First-principles data

C2Mo (P6/mmm, No. 191), cell parameters taken from MoB2
functional: r2SCAN
in-plane ρ_0 × λ (⊥ c): 3.283 10⁻¹⁶ Ω m²
out-of-plane (c-axis) ρλ product: 3.905 10⁻¹⁶ Ω m²

Re2W3 (R-3m, No. 166)
functional: PBEsol
in-plane ρ_0 × λ (⊥ c): 5.482 10⁻¹⁶ Ω m²
out-of-plane (c-axis) ρλ product: 7.512 10⁻¹⁶ Ω m²
polycrystalline Poisson's ratio ν (Hill average): 0.302
isotropic aggregate V_P: 5.267 km/s
polycrystalline transverse sound velocity: 2.807 km/s
elastic Debye temperature θ_D: 376.3 K

Pt, +1.5% (001) biaxial strain
functional: r2SCAN
in-plane ρ_0 × λ (⊥ c): 3.726 10⁻¹⁶ Ω m²
out-of-plane (c-axis) ρλ product: 3.623 10⁻¹⁶ Ω m²
E_strain: 3.219 meV/atom
average in-plane stress (tensile positive): 2.511 GPa

fluorite-type AuIn2, uniaxially strained by +1% along [001]
functional: PBEsol
in-plane ρ_0 × λ (⊥ c): 11.35 10⁻¹⁶ Ω m²
out-of-plane (c-axis) ρλ product: 10.94 10⁻¹⁶ Ω m²
E_strain: 0.018 meV/atom
uniaxial stress σ (positive in tension): 0.269 GPa

cubic CNb, +1.6% (111) biaxial strain
functional: r2SCAN
in-plane ρ_0 × λ (⊥ c): 7.317 10⁻¹⁶ Ω m²
out-of-plane (c-axis) ρλ product: 7.018 10⁻¹⁶ Ω m²
E_strain: 10.54 meV/atom
average in-plane stress (tensile positive): 9.193 GPa

B2 RuSc, +1% (001) biaxial strain, out-of-plane dimension fixed
functional: r2SCAN
in-plane ρ_0 × λ (⊥ c): 6.636 10⁻¹⁶ Ω m²
out-of-plane (c-axis) ρλ product: 6.469 10⁻¹⁶ Ω m²
E_strain: 3.439 meV/atom
average in-plane stress (tensile positive): 3.366 GPa

fcc Ca, -3% (001) biaxial strain
functional: r2SCAN
in-plane ρ_0 × λ (⊥ c): 12.75 10⁻¹⁶ Ω m²
out-of-plane (c-axis) ρλ product: 13.21 10⁻¹⁶ Ω m²
E_strain: 5.135 meV/atom
average in-plane stress (tensile positive): -0.704 GPa

N2NbRu (P-6m2, No. 187), cell parameters taken from TaNbN2
functional: PBEsol
in-plane ρ_0 × λ (⊥ c): 9.610 10⁻¹⁶ Ω m²
out-of-plane (c-axis) ρλ product: 7.025 10⁻¹⁶ Ω m²

C2TaV (P-6m2, No. 187)
functional: r2SCAN
in-plane ρ_0 × λ (⊥ c): 11.31 10⁻¹⁶ Ω m²
out-of-plane (c-axis) ρλ product: 5.794 10⁻¹⁶ Ω m²

rocksalt NZr, -2.25% (001) biaxial strain, out-of-plane dimension fixed
functional: r2SCAN
in-plane ρ_0 × λ (⊥ c): 6.366 10⁻¹⁶ Ω m²
out-of-plane (c-axis) ρλ product: 6.608 10⁻¹⁶ Ω m²
E_strain: 28.05 meV/atom
average in-plane stress (tensile positive): -17.55 GPa

rock-salt ZrC (Fm-3m), +2.25% biaxial strain in the (001) plane
functional: PBEsol
in-plane ρ_0 × λ (⊥ c): 29.04 10⁻¹⁶ Ω m²
out-of-plane (c-axis) ρλ product: 32.75 10⁻¹⁶ Ω m²
E_strain: 20.67 meV/atom
average in-plane stress (tensile positive): 11.02 GPa

Ta (Im-3m, No. 229), +1% (001) biaxial strain
functional: PBE
in-plane ρ_0 × λ (⊥ c): 4.433 10⁻¹⁶ Ω m²
out-of-plane (c-axis) ρλ product: 4.186 10⁻¹⁶ Ω m²
E_strain: 2.566 meV/atom
average in-plane stress (tensile positive): 2.344 GPa

Ga2Y (P6/mmm, No. 191), under 2 GPa
functional: PBEsol
in-plane ρ_0 × λ (⊥ c): 13.01 10⁻¹⁶ Ω m²
out-of-plane (c-axis) ρλ product: 17.70 10⁻¹⁶ Ω m²

Al (Fm-3m), +1.6% biaxial strain in the (111) plane
functional: PBE
in-plane ρ_0 × λ (⊥ c): 4.903 10⁻¹⁶ Ω m²
out-of-plane (c-axis) ρλ product: 5.293 10⁻¹⁶ Ω m²

C2HfW (P-3m1, No. 164)
functional: r2SCAN
in-plane ρ_0 × λ (⊥ c): 14.45 10⁻¹⁶ Ω m²
out-of-plane (c-axis) ρλ product: 14.01 10⁻¹⁶ Ω m²

AgIrMoRu (P3m1, No. 156), cell parameters taken from RuIrAgCu
functional: r2SCAN
in-plane ρ_0 × λ (⊥ c): 6.014 10⁻¹⁶ Ω m²
out-of-plane (c-axis) ρλ product: 14.31 10⁻¹⁶ Ω m²